Simulation summary

r2SCAN+rVV10 on rev-vdW-DF2 geometries predicts that an ordered monolayer of the phosphonic acid C12H27O3P (R-PO(OH)2 → RPO3* + H2, R = dodecyl) on Ag(111) (clean surface) (4.63 × 10¹⁴ molecules/cm², 1 per cell) (remark: this kind of calculation missed its lab check; such changes were mostly too negative) has a work function difference (coated minus uncoated) of 0.70 eV.
r2SCAN+rVV10 predicts that the etch step (*Ge)(*Si)SiCl2 + Cl(g) → (*Ge)SiCl3 + *Si• (Cl• breaking the Si-Si back bond; once the site has reacted with 1 Cl2) on Si$_{0.5}$Ge$_{0.5}$(100)-(2×1) surface, each dimer atom capped by one Cl (A = 1.22 nm² per surface cell) (remark: includes the strain of a crowded layer; one random arrangement of the alloy; without the halogen atom's spin-orbit coupling) has a zero-point vibrational energy correction to the adsorption energy before reaction of 0.01 eV.
ωB97M-V/SMD//B3LYP-D4 predicts that the third transition state in the aqueous cleavage of the Si-N bond of Si(CH3)2(NH2)-NHSiH3 (a cluster model of SiCN) by H2F3⁻ (3 further explicit waters, etchant at 1 mol/L, associative path; at this point: Si-F forms) has a bond order (Wiberg) of the Si–N linkage to the departing fragment of 0.50, an IAO charge on the central Si atom of 1.62 e, an IAO atomic charge on the departing N atom of -0.93 e and a forming-bond Si–F Wiberg index of 0.15.
DFT-r2SCAN gives Mn migration by the vacancy mechanism in NbN (P-6m2) (on N's site, paired with a vacancy of N) a q$_{Bader}$(Mn) at the transition state of -0.82 e, a m_Mn at the TS of 0 μB, a saddle-point relaxation volume of 11.8 Å³, a nearest manganese-nitrogen distance at the transition state of 2.14 Å and a nearest manganese-niobium distance at the transition state of 2.21 Å.
DD-PBE0 on HSE06 geometries predicts that Sc$_\text{Zr}$-V$_\text{O}$ in m-ZrO$_2$ (charge +2, spin 1/2, on the O site with 3 Zr at a mean 2.09 Å, about C1 symmetry, nucleus: Sc with 6 O at 2.04 to 2.17 Å, part of the defect, 2.17 Å from the atom with the most spin) has a N↑ − N↓ in the atom's Voronoi cell of -0.010 electrons.
DFT-r2SCAN predicts that S$_\text{C}$-H$_\text{i}$ in C (Fd-3m) (charge -1, Cs symmetry, local vibrational mode: the 3rd highest of 3, a bend or wag of H across its bond to S) has a wave number within the harmonic approximation of 1702 cm^-1.
LAK on r2SCAN geometries predicts that a Zn atom (bonded to 5 O; 3.61 Å from the defect) at an O vacancy (charge 0; the missing O was bonded to 2 Ga and 1 Zn; nearest metals Ga at 1.5 Å, Ga at 1.6 Å, Zn at 2.2 Å, Zn at 3.6 Å and Zn at 3.6 Å) in amorphous indium gallium zinc oxide with an atomic ratio of In:Ga:Zn = 1:4:1 (remark: such values missed their lab check; a learned potential made the glass) has a ⁶⁷Zn NQCC (C_Q) of 22.6 MHz.
harmonic transition-state theory on RPBE//rev-vdW-DF2 gives the reaction CH3CH2I* → CH2CH2I* + H* on Ir(111) precovered with 1.9 (Cp) per nm² (1.61 nm² cell) (remark: the layer has a lower arrangement that the search missed; further bonds break past the saddle; the reactant is unbound in this method, so this means little) a log10 k$_f$(200 °C) in s⁻¹ of 9.2, a log10 k$_f$(300 °C) in s⁻¹ of 9.8 and a log10 k$_f$(400 °C) in s⁻¹ of 10.3.
PBEsol ΔSCF on r2SCAN+rVV10 geometries predicts that a C atom (bonded to H and 2 C, and to Ru of the surface; one of 4 alike) of intact adsorbed (benzene)(1,3-cyclohexadiene)ruthenium on clean RuAl(110) slab (coverage 1.00 × 10¹⁴ cm⁻²) (remark: not checked against measurements; partly dissociated, with a bond stretched by over 18%; at best metastable, as a reacted form is lower) has a core-level C 1s binding-energy shift (relative to C bonded to H, 2 C and Ru in gaseous Ru(C6H6)(chd), a weighted mean over 8 such atoms, after adding the adsorbate-free surface's work function) of -1.13 eV.
ωB97M-V/SMD//B3LYP-D4 predicts that the aqueous cleavage of the Sc-N bond of Sc(OH)F(H2O)-NHSc(OH)2(H2O) (a cluster model of ScN) by HF (3 further explicit waters, etchant at 1 mol/L, a path on which the metal first binds the new group) (remark: this method missed its lab check; includes the metal's uptake of water; the metal may hold too few waters; forms with a further bridge, which can be much lower, were left out) has a relative Gibbs energy of the pre-reactive complex (25 °C, separated reactants as zero) of -102.4 kJ/mol, a ΔG$_{TS1}$ relative to the sum of the isolated reactants (Sc–F bond making, T = 25 °C) of -80.3 kJ/mol, a free energy at 25 °C of the intermediate with the bond unbroken and a new non-aqua ligand on the metal centre, relative to the isolated reactants of -128.6 kJ/mol, a ΔG$_{TS2}$ (Sc-N breaking + H transfer, T = 25 °C, relative to the free reactants) of -86.7 kJ/mol and a free energy of the product complex with respect to the isolated reactants at 25 °C of -190.8 kJ/mol.
rev-vdW-DF2 predicts that Cu(hfac)(vtms) adsorbed on Al-terminated θ-CuAl2(001) precovered with 1.6 CH3CH(CH2)CH3 per nm² (1.83 nm² cell, hfac: hexafluoroacetylacetonate, vtms: vinyltrimethylsilane, SiC5H12) (remark: this method missed its lab check on clean surfaces; the layer has a lower arrangement that the search missed) has an adsorption energy, with more negative values meaning stronger binding of -3.61 eV.
LAK on r2SCAN geometries predicts that an O atom (bonded to 4 In at 2.09 to 2.30 Å) in amorphous indium gallium oxide with an atomic In:Ga ratio of 2:1 (undefected host, quenched structure no. 6) (remark: such values missed their lab check; a learned potential made the glass) has a ¹⁷O quadrupole coupling constant (C_Q) of 2.84 MHz.
HISS predicts that a pair made of a vanadium-for-silicon substitution and a carbon vacancy in 4H-SiC (P6$_3$mc) (on the hexagonal C and hexagonal Si sites, magnetic moment 1 μB in the +2 charge state and 2 μB in the +1 state, metastable configuration at charge +2) (remark: such values missed their lab check) has a lattice relaxation energy in charge state +2, starting from the relaxed structure of charge state +1 of 0.37 eV, a Huang–Rhys factor in charge state +2, starting from the geometry of charge state +1 of 5.9, an effective mode energy in charge state +2, one-dimensional +2/+1 configuration coordinate of 55 meV, a lattice relaxation energy in charge state +1, starting from the relaxed structure of charge state +2 of 0.39 eV, a Huang–Rhys factor in charge state +1, starting from the geometry of charge state +2 of 6.2 and an effective mode energy in charge state +1, one-dimensional +2/+1 configuration coordinate of 55 meV.
LAK with a full core hole on r2SCAN geometries predicts that an O atom (neighbours Zn at 1.91 Å (which has 4 O), Zn at 1.93 Å (4 O), In at 2.10 Å (6 O)) in amorphous indium zinc oxide with an atomic In:Zn ratio of 2:1 (quenched structure 5, no defects, broadening of 1 eV, energy axis shifted so the ZnO peak matches experiment) (remark: such values missed their lab check; a learned potential made the glass) has an O K-edge absorption onset at a cross section of 0.25 Mb of 531.20 eV, an O K-edge XAS centroid (528–548 eV) of 538.35 eV, a position of the 1st of 4 absorption peaks at the O K edge of 535.0 eV, a photon energy of O K-edge absorption peak 2 of 4 of 536.7 eV, an O K-edge absorption peak energy (3rd of 4 peaks) of 540.6 eV and an energy of the 4th of 4 peaks in the oxygen K-edge X-ray absorption spectrum of 543.8 eV.
rev-vdW-DF2 gives an ordered monolayer of the alcohol C4H10O (R-OH → RO* + ½ H2, R = butyl) on unmodified TiN (100) surface (remark: this kind of calculation missed its lab check) a grafting density σ with minimum energy per molecule (σ = 3.2, 3.74 or 4.48) of 3.20 molecules/nm².
r2SCAN+rVV10//rev-vdW-DF2 gives the reaction AlI3* → AlI2* + I* on Al-terminated γ-TiAl(110) precovered with 4.4 N(CH3)2 per nm² (lateral cell area: 1.37 nm²) (remark: the same calculation in rev-vdW-DF2 missed its lab check on clean surfaces' barriers; the surface itself rearranges; the layer rearranges into a higher form than its reference, and a lower one may exist; the saddle has no imaginary mode on a rigid slab; the slab's lower magnetic state isn't used) an intrinsic activation energy of the surface step, from the adsorbed reactant of 1.02 eV.
DFT-r2SCAN gives a Si vacancy with added 4 H near the interface of pseudomorphic Si0.75Ge0.25 on Si(001) (located in Si$_{0.75}$Ge$_{0.25}$, interface 1 at a distance of 3.4 Å) (remark: one site in one model; a nearby site is lower; a lower state of another sort isn't counted; not checked against measurements) a binding energy of 4 H relative to free atoms (positive = bound), in charge state 0 before and after of 11.95 eV and a binding energy vs. 4 free H atoms (bound if > 0), Fermi energy at the valence-band maximum of Si$_{0.75}$Ge$_{0.25}$ of 11.95 eV.
r2SCAN+rVV10//rev-vdW-DF2 gives the reaction TiCpCl2* → TiCpCl* + Cl* on Si/Ti-terminated C54-TiSi2(131) (axes a < b < c) (remark: the same calculation in rev-vdW-DF2 missed its lab check) an intrinsic activation energy of the surface step, from the adsorbed reactant of 0.60 eV.
HSE06 on r2SCAN geometries gives cadmium-doped InAlP$_2$ (P-4m2) with [Cd_In] = 1.4×10²¹ cm⁻³ (12.5% of that sublattice) (ordered alloy, neutral dopants in a periodic supercell, undoped r2SCAN lattice parameters, without SOC) (remark: not checked against measurements) an Ω$_{cell}$ × rms hole–dopant matrix element M$_{kk}$′ for k and k′ 0.78 Å⁻¹ apart at 0.21 eV from the band edge of 81 eV Å³.
r2SCAN molecular dynamics predicts that one impact of a neutral 25 eV Ar atom on (0001) surface of β-Si$_3$N$_4$ bearing 6.0 NH$_2$ and 6.0 NH per nm², with 6.0 NH$_2$ per nm² replaced by Cl (normal incidence, impact parameter 0.08 Å to H (0.7 Å above the top) and 0.49 Å to N (0.1 Å below the top), slab at 0 K, at the instant of peak force on the projectile) (remark: one trajectory, not a mean) has a F$_{net}$ on the projectile of 16.0 eV/Å, a separation between the projectile and its nearest N neighbour of 1.85 Å, a projectile depth below the topmost host atom (negative if above) of -1.17 Å and a kinetic energy of the projectile of 7.78 eV.
LAK on r2SCAN geometries predicts that 4H-SiC (P63mc) with a substitutional Se concentration of 3.0×10²¹/cm³ (6.25% of Si lattice sites) (periodic supercell, dopant charge state q = 0, k site next to 4 C, undoped r2SCAN cell parameters, site point group C$_s$, SOC not included) (remark: not checked against measurements; another form is close in energy, and other methods may prefer it) has a calculated mean energy of the in-gap dopant band (VBM = 0) of 1.78 eV, a calculated lowest energy of the dopant-induced band in the gap, referenced to the top of the valence band of 0.63 eV, a calculated high-energy edge of the impurity band in the forbidden gap, measured from the top of the valence band of 2.38 eV, a filling fraction of the dopant-induced band in the gap of 100 %, a fraction of the in-gap impurity band localized on Se of 29 % and a weight on the first coordination shell of Se of the impurity band (IB) within the bandgap of 44 %.
PBEsol on r2SCAN geometries predicts that Ge solute in tungsten carbide WC (P-6m2) (chemical-potential range limited by precipitation of the pure elements or by vacancies forming spontaneously, without other compounds as competing phases) (remark: not checked against measurements) has an equilibrium activation energy for diffusion by the interstitial mechanism, relative to its most stable site (W-rich limit) of 6.03 eV and an equilibrium activation energy for diffusion by the interstitial mechanism, relative to its most stable site (C-rich limit) of 5.54 eV.
r2SCAN+rVV10 predicts that the band of the bend of OH bonded to Si (mixed with the Si-O stretch of OH bonded to Si; motion of the slab's own bonds; 2 modes per cell) at the reacting site before the step Mo(CO)6 → Mo(CO)5* + CO on α-cristobalite SiO2(101) with 4.9 single silanols per nm² (1.6 nm² cell) (remark: not checked against measurements) has an out-of-plane IR intensity per cell of 5.5 km/mol.
LC-ωPBE-D3(BJ)/SMD//B3LYP-D4 with no outer waters gives the aqueous conversion of [Cd(C2H4NO2)2(H2O)2] (distorted octahedral, singlet, ligand bound by 2 amine N and 2 carboxyl O) to [Cd(C2H4NO2)2] (tetrahedral, singlet, ligand bound by 2 amine N and 2 carboxyl O) (balanced by liquid water; ligand, in any protonation state: glycinate) (remark: not checked against measurements) a ΔG°(25 °C) of 0.2 kJ/mol.